Computed values

PBE run on PbLa2TiO6 (R32), at 6 GPa finished: calculated minimum direct band gap = 1.534 eV
GFN1-xTB (tight binding) run on Ga2Al2SbAs3 (R3m), biaxially strained by +1.5% in the (11-20) plane finished: strain energy = 3.498 meV per atom, mean biaxial stress (tension positive) = 1.585 GPa
LDA run on PdAgCu2 (P4/mmm), +1.5% biaxial strain in the (001) plane finished: density of states N(E) averaged over approximately EF ± 0.2 eV = 0.270 states/eV per atom, Fermi velocity averaged over the Fermi surface = 8.569 10⁵ m/s
PBEsol run on AlP (P6_3mc), in the AlAs lattice (remark: without LO-TO splitting) finished: top zone-centre optical mode = 377 cm-1
PBE run on BeCd2Se2Te (P3m1) finished: second-order elastic constant C13 = 31.35 GPa, second-order elastic constant C33 = 95.63 GPa, second-order elastic constant C44 = 16.43 GPa, νH = 0.322, longitudinal wave speed cL in a polycrystal = 3.734 km/s, isotropic aggregate VS = 1.913 km/s
PBE run on Ba2SrTi3O9 (Cmmm), at 4 GPa finished: cell volume per atom = 13 Å³ per atom
PBEsol run on Mg2CdZnO4 (Pm), biaxially strained by +0.8% in the (001) plane (remark: without LO-TO splitting) finished: top zone-centre optical mode = 574 cm-1
PBEsol run on InGaO3 II, +3% uniaxial deformation along [0001] finished: average Poisson strain = -0.847 %